Calculations on a C atom (in C4H12NSi; bonded to 2 H, N and C; one of 2 alike) of the adsorbed product of the step SiH2(NEt2)2 → SiH2(NEt2)* + NEt2* on clean (-111) face of HfO2 in the monoclinic phase (coverage = 0.76/nm2) with r2SCAN+rVV10 (remark: the product may have lower forms) yield a d_C-H of 1.09 angstrom, a d_C-N of 1.49 angstrom, a carbon–carbon bond length of 1.52 angstrom and a height above the topmost non-hydrogen atom of the adsorbate-free surface of 2.2 angstrom.